Calculated properties

HSE06 (relaxed in HSE06) predicts that F interstitial in amorphous In-Ga-Zn-O (In:Ga:Zn = 3:1:1) (at a site where it rests at charge -1 as a fluoride ion, with F bonded to In at 2.11 Å, In at 2.30 Å, Fermi level at the conduction band minimum, against ½F2) (remark: a learned potential made the glass; not checked against measurements; one site in one model) has an E_f (q = -1) of -2.63 eV.
transition-state theory on r2SCAN+rVV10 gives the reaction Mo(cht)(CO)3 → Mo(cht)(CO)2* + CO (Mo(cht)(CO)3 = tricarbonyl(cycloheptatriene)molybdenum) at a full inhibitor layer of (dimethylamino)trimethylsilane (bound by SiMe3(NMe2) + H* → SiC3H9* + C2H7N; 2.8 per nm²), less one molecule per cell, on a-SiO2 (4.1 OH/nm²) (1.45 nm² cell, gas at 10 Pa) (remark: not checked against measurements; from a constrained structure, not a true saddle; one patch of a glass that a learned potential made; the slab has a lower form; with estimated vibrations) a log10(r_net / s⁻¹) per site at 150 °C, competing reactions neglected of -17.1, a log10(r_net / s⁻¹) per site at 250 °C, competing reactions neglected of -14.1 and a log10(r_net / s⁻¹) per site at 350 °C, competing reactions neglected of -12.0.
LAK on r2SCAN geometries predicts that an O atom (bonded to 4 In; 3.90 Å from the defect) at an O vacancy holding two H (charge 0; as two H on metals; the missing O was bonded to 4 In; nearest metals In at 1.8 Å, In at 2.4 Å, In at 2.5 Å, In at 3.1 Å and In at 3.7 Å) in amorphous In2O3 (remark: such values missed their lab check; a learned potential made the glass) has a ¹⁷O quadrupolar coupling constant C_Q of -2.40 MHz.
DFT (PBEsol) gives the band of the umbrella of CH3 bonded to C (one mode per cell) at the reacting site after the step Si-H* + Si(nPr)(OMe)3 → Si-Si(nPr)(OMe)2* + MeOH on Si(100)-(2×1), with one H on each dimer atom (1.2 nm² cell) (remark: not checked against measurements; the product may have lower forms; rough, from few k-points) an infrared band strength per cell, summed over the two in-plane axes of 4.3 km/mol.
harmonic transition-state theory on optB88-vdW//rev-vdW-DF2 predicts that bond cleavage in Ta(NH)F4* yielding Ta(NH)F3* + F* on ε-TaN(10-11) terminated by N atoms (remark: the same calculation in rev-vdW-DF2 missed its lab check on barriers; the barrier may be too low, as DFT didn't follow the whole path) has a log10 kf(200 °C) in s⁻¹ of 11.2, a log10 kf(300 °C) in s⁻¹ of 11.5, a log10 kf(400 °C) in s⁻¹ of 11.7 and a log10 of the backward rate constant in site⁻¹ s⁻¹ at 300 °C and unit coverages of 0.1.
r2SCAN+rVV10 predicts that the reaction O-H* + HfCpCl3 → O-Hf(C5H5)Cl2* + HCl (HfCpCl3 = trichloro(cyclopentadienyl)hafnium) on β-Si3N4(0001) with surface group densities of 6.0 nm⁻² (OH) and 6.0 nm⁻² (NH) (1.50 nm² cell) (remark: not checked against measurements; the slab has a lower form) has a ΔE, separated reactants → separated products of -0.23 eV.
PBE0-D3(BJ)/SMD//B3LYP-D4 with no outer waters gives the aqueous conversion of [Zn(C2H4NO2)2(H2O)2] (octahedral, singlet, ligand bound by 2 amine N and 2 carboxyl O) to [Zn(C2H4NO2)2] (tetrahedral, singlet, ligand bound by 2 amine N and 2 carboxyl O) (balanced by liquid water; ligand, in any protonation state: glycinate) (remark: not checked against measurements) a ΔG° at 25 °C of -11.1 kJ/mol.
r2SCAN+rVV10 predicts that the clean Cu(111) surface after uptake of 4.6 I atoms/nm² (0.66 nm² cell) (remark: from a provisional projection) has a mean I-Cu ICOHP (added I bonded to 3 Cu, in an hcp hollow) of -1.15 eV and a mean I-Cu bond order ICOBI (added I bonded to 3 Cu, in an hcp hollow) of 0.19.
CCSD(T)//ωB97X-D3(BJ) predicts that the gas-phase ion-pair formation e⁻ + WO(OMe) → WO⁻ + OCH3⁺ (rearranged) + e⁻ (remark: not checked against measurements) has an Eth (thermochemical, 0 K) of 10.54 eV.
transition-state theory on rev-vdW-DF2//r2SCAN+rVV10 gives the reaction [C5H13O2Si]* + Ru(tmm)(CO)3 → [C5H13O2Si]Ru(tmm)(CO)2* + CO (Ru(tmm)(CO)3 = tricarbonyl(trimethylenemethane)ruthenium) at a full inhibitor layer of trimethoxy(propyl)silane (bound by Si(nPr)(OMe)3 + H* → SiC5H13O2* + CH4O; 2.0 per nm²) on native oxide of tungsten, modeled as amorphous WO3 with 4.1 OH per nm² (1.46 nm² cell, gas at 10 Pa) (remark: not checked against measurements; an unconfirmed saddle; one patch of a glass that a learned potential made; with estimated vibrations) a log10(r_net / s⁻¹) per site at 150 °C, competing reactions neglected of -20.4, a log10(r_net / s⁻¹) per site at 250 °C, competing reactions neglected of -16.6 and a log10(r_net / s⁻¹) per site at 350 °C, competing reactions neglected of -14.0.
HSE06 + Boltzmann transport with a constant mean free path predicts that CaGe2Ni (space group #63) (r2SCAN structure, axes c < a < b) (remark: not checked against measurements) has a three-axis average of the transverse orbital MR at a field-mean free path product of 100 T nm of 1.8 %, a three-axis average of the transverse orbital MR at a field-mean free path product of 1000 T nm of 37 %, a three-axis-averaged longitudinal orbital magnetoresistance at Bλ = 100 T·nm of 0.82 % and a three-axis-averaged longitudinal orbital magnetoresistance at Bλ = 1000 T·nm of 13 %.
HSE06 hybrid DFT predicts that an O vacancy with added F near the interface of amorphous HfO2 on amorphous In2O3 (0.0 Å into the amorphous HfO2 from interface 1) (remark: one site in one model; shallow levels aren't counted) has a thermodynamically stable charge state for all Fermi levels in the gap of amorphous In2O3 of 1 e.
r2SCAN+rVV10 with PBEsol's Born charges and ε∞ gives perovskite CdHfO3 (stress-free, space group R3c, pseudocubic axes a ≤ b ≤ c, single domain at 0 K and fixed strain) (remark: not checked against measurements) a static relative permittivity εr (lowest principal value) of 20.9, a middle eigenvalue of ε_static of 20.9 and a static relative permittivity εr (maximum principal value) of 31.3.
rev-vdW-DF2 on r2SCAN+rVV10 geometries gives single W atom on freestanding monolayer 1H-WSe2 with an O_Se substitutional defect in the upper face (remark: not checked against measurements; the top is a crossing of two electronic states; a trap on the path costs more to leave; from below, a trap on the path costs more to leave; assumes that the spin changes freely; this method shows no barrier at that structure) a penetration barrier from below, relative to the landing site of -0.13 eV.
LAK predicts that a stack of amorphous Al2O3 between Mo(110) electrodes with 6.2 more O per nm² (interface 1) (remark: one small model of the interface; the same calculation in HSE06 failed its lab check) has an n-type Schottky barrier height (metal Fermi level to oxide CBM) of 1.50 eV.
r2SCAN+rVV10//rev-vdW-DF2 gives the elementary step cyclo[CH(SiI2)CHCHCHCH]_ads → cyclo[CH(SiI)CHCHCHCH]_ads + I_ads at the Si-terminated TaSi2(10-12) surface (remark: not checked against measurements; the surface itself rearranges) an energy change of the surface reaction, each species adsorbed on its own of -0.51 eV.
B2GP-PLYP-D3(BJ)//ωB97X-D3(BJ) predicts that ion-pair production in the gas phase (e + CoHF → CoH⁺ + F⁻ + e) (remark: not checked against measurements) has an Eth (thermochemical, 0 K) of 9.65 eV.
optB88-vdW//r2SCAN+rVV10 gives the reaction Hf(NMe2)4 → C8H23HfN4* + H* (by C-H scission; Hf(NMe2)4 = tetrakis(dimethylamido)hafnium) at a full inhibitor layer of butanethiol (bound by BuSH → C4H9S* + ½ H2; 5.9 per nm²) on pristine Mo(110) (1.54 nm² cell) (remark: not checked against measurements; from a constrained structure, not a true saddle; the inhibitors move aside, over an unknown barrier) a ΔETS (vs. separated reactants) of 5.69 eV, an activation energy from the adsorbed state of 6.50 eV and a transition-state destabilization by the inhibitor (positive if raised), inhibited minus uninhibited surface at their respective best sites of 8.46 eV.
r2SCAN+rVV10 gives the reaction Zn-O + HF → Zn-F + H-O of one molecule with one Zn-O bond in amorphous InGaZnO4 (at one 2.05 Å bond picked for a low transition state, with the attacked Zn bonded to 4 O, and the leaving O to 2 Ga and 2 Zn at angles of 99°, 113° and 126° to the bond, before the molecule comes) (remark: a learned potential made the glass) a Bader charge on the attacked Zn atom of 1.31 e and a net Bader charge on the departing O of -1.29 e.
transition-state theory on optB88-vdW//r2SCAN+rVV10 predicts that ZrCl4 adsorbed on a full inhibitor layer of aniline (bound by aniline → C6H6N* + ½ H2; 2.0 per nm²) on pristine W(110) (1.48 nm² cell) (remark: not checked against measurements; the reference layer relaxed to a lower form; with estimated vibrations) has an Arrhenius E_des for intact molecular desorption at 250 °C of 1.98 eV, a log10 of the molecular desorption rate constant in s⁻¹ at 150 °C of -5.9, a log10 of the molecular desorption rate constant in s⁻¹ at 250 °C of -1.4 and a log10 of the molecular desorption rate constant in s⁻¹ at 350 °C of 1.6.
optB88-vdW//r2SCAN+rVV10 gives (dimethylamino)trimethylsilane adsorbed on amorphous HfO2 with 6.7 F per nm² (1.19 nm² cell) (remark: not checked against measurements; one patch of a glass that a learned potential made; the slab has a lower form) a molecular adsorption energy (negative if bound) of -1.57 eV.
r2SCAN meta-GGA gives InAs (F-43m) with Mg on 1.56% of the In sites (2.8×10²⁰ cm⁻³) (periodic array of neutral dopants, at the undoped r2SCAN+rVV10 lattice, no spin-orbit coupling) (remark: not checked against measurements) an EV − EF (undoped host with the same number of holes in jellium) of 0.115 eV.
ωB97M-V/C-PCM//B3LYP-D4 gives the aqueous cleavage of the Hf-O bond of Hf(OH)3-OHf(OH)3 (a cluster model of HfO2) by HF2⁻ (3 further explicit waters, etchant at 1 mol/L, a path on which the metal first binds the new group) (remark: this method missed its lab check; includes the metal's uptake of water; the metal may hold too few waters; forms with a further bridge, which can be much lower, were left out) a free energy of intermediate 3 with respect to the isolated reactants at 25 °C (bond not yet cleaved, metal bearing a new group other than water) of -224.2 kJ/mol, a G(TS4) − G(separated reactants) for Hf-O cleavage at 25 °C of -170.2 kJ/mol and a ΔGPC relative to isolated reactants (T = 25 °C) of -173.0 kJ/mol.
LAK on r2SCAN geometries predicts that SiC (polytype 3C, space group F-43m, dopant B, Si-site dopant occupancy 3.7%, concentration 1.8×10²¹ cm⁻³) (periodic array of neutral dopants, at the undoped r2SCAN lattice, no spin-orbit coupling) (remark: not checked against measurements) has a depth of EF below the valence-band edge for rigid undoped-host bands with the same hole count of 0.184 eV and a Fermi-level DOS of the undoped crystal in the rigid-band approximation (RBA) at the same hole density p of 1.4e+22 per eV per cm³.
vdW-DF2 predicts that imidazole adsorbed on Ru(0001), with a full layer of H in fcc hollows (coverage 0.99 per nm², intact) (remark: not checked against measurements) has an adsorption energy (negative if bound) of -0.40 eV.
rev-vdW-DF2 gives the reaction Rh(acac)(CO)2* + O* → Rh(CH3C(O)CHC(CH2)O)(CO)2* + OH* on Rh(111) precovered with 5.1 O per nm² (1.57 nm² cell, acac: acetylacetonate) (remark: this method missed its lab check on clean surfaces' barriers) an activation barrier with respect to the separately adsorbed reactants of 1.01 eV.
r2SCAN meta-GGA gives B on Ga's site next to Zn on Ga's site in wurtzite GaN (space group P63mc) (charge -1, C1 symmetry, atom: the defect's B, with 4 N as neighbours) an Einstein wavenumber ν̃_E in the stiffest direction with the remaining atoms held fixed of 678 cm^-1, a single-atom vibrational frequency along the axis of intermediate stiffness with all other atoms frozen of 602 cm^-1 and a lowest principal Einstein frequency of the atom with the rest of the lattice held fixed of 588 cm^-1.
r2SCAN + T-matrix and Boltzmann transport predicts that the Ta(Si) defect in zinc-blende CSi (charge +1, no free-carrier scattering, 1e20 defects/cm³) (remark: this method missed its lab check on dopants that give free carriers) has a mean phonon-defect scattering rate at 2 THz (mass perturbation only) of 3.1 ns⁻¹, a mean phonon-defect scattering rate at 3 THz (mass perturbation only) of 37 ns⁻¹, a mean phonon-defect scattering rate at 4 THz (mass perturbation only) of 570 ns⁻¹, a mean phonon-defect scattering rate at 6 THz (mass perturbation only) of 140 ns⁻¹, a mean phonon-defect scattering rate at 8 THz (mass perturbation only) of 66 ns⁻¹ and a mean phonon-defect scattering rate at 12 THz (mass perturbation only) of 62 ns⁻¹.
BEEF-vdW + harmonic transition-state theory on rescaled rev-vdW-DF2 geometries and vibrations predicts that near-surface F out-diffusion in C54-TiSi2(111) (Si-terminated) (axes a < b < c, the most weakly bound atom of an adsorbed layer of 4.4 F atoms/nm² (3 per cell), with the others left on the surface, from its most stable site 2.15 to 4.3 Å deep to that up to 2.15 Å deep) (remark: not checked against measurements; the clean surface is partly reconstructed; a lower route may have been missed) has a decadic logarithm of the 200 °C rate coefficient in s⁻¹ of 9.6, a decadic logarithm of the 300 °C rate coefficient in s⁻¹ of 10.1 and a decadic logarithm of the 400 °C rate coefficient in s⁻¹ of 10.5.
PBEsol + Landauer transport predicts that the (116)[1-10] symmetric tilt grain boundary in C11b MoSi2 (remark: the same calculation in r2SCAN missed its lab check on pure metals' clean boundaries; sensitive to the cell, as the crystal has few channels) has a specific resistance (resistance × area) of 4.14 fΩ m², an average electron reflection coefficient of 39.0 % and a conductance per area from the Landauer formula of 0.09407 ×10¹⁵ S/m².
optB88-vdW//rev-vdW-DF2 gives an adlayer of CH on Si-terminated MnP-type RhSi(011) (axes b < a < c) (1.58 nm² cell) (remark: not checked against measurements) an average formation energy per adsorbate at a coverage of 0.6 nm⁻², relative to gas-phase CH4 and H2 of 2.03 eV.
optB88-vdW//rev-vdW-DF2 predicts that the reaction Al(CH3CH(CH2)CH3)* + H* → Al* + CH3CH(CH3)CH3* on Al-terminated θ-CuAl2(001) (remark: this method puts whole depositions too far uphill) has an energy change of the surface reaction, each species adsorbed on its own of -0.48 eV.